Calculated properties

[r2SCAN+rVV10] K3TeCl (P21/m): ΔEf = -1.6 eV per atom
[HSE06 hybrid DFT] In2Sn3S7 (P21/m): V/N = 23 Å^3/atom
[HSE06 hybrid DFT] Sr3As2O6 (P-1): calculated minimum direct band gap = 4.66 eV
[r2SCAN+rVV10] NaSbI4 (P2/c): V/N = 39 Å^3/atom